Calculated properties

| Formula | Symmetry | System | Functional | Remark | Result |
|---|---|---|---|---|---|
| Hf2GeS4Se2 | Cm | on the lattice of Hf2ZrS4Se2 | DD-r2SCANH+SOC | - | calculated VBM–CBM gap 0.98 eV |
| Ta8Al | I4/mmm | +1% biaxial strain in the (001) plane | r²SCAN | without LO-TO splitting | highest optical phonon frequency at Γ 299 cm⁻¹ |
| KNaPbHgCl6 | R3 | - | r²SCAN | - | relative permittivity ε_r (electronic contribution, averaged over directions) 3.488; direction-averaged n(0) 1.868 |
| AlB3P2Sb2 | Cmm2 | 3 GPa | PET-MAD-S 1.6 (machine-learned potential) | without LO-TO splitting | highest optical phonon frequency at Γ 658 cm⁻¹ |
| calcium platinum boride (CaPt6B2) | P6/mmm | - | GGA-PBEsol | - | volume 16.1 Å³/atom |
| Cs3Li3Bi2 | R-3m | - | r²SCAN | - | formation energy from the elements -0.57 eV/atom |
| yttrium titanium silicide (YTiSi) | P4/nmm | - | r2SCAN+rVV10 | - | electronic DOS in a window of about ±0.2 eV centered on the Fermi energy 0.963 states/eV per atom |
| InGa3AlAs5 | R3m | - | GGA-PBEsol | - | volume 23.8 Å³/atom |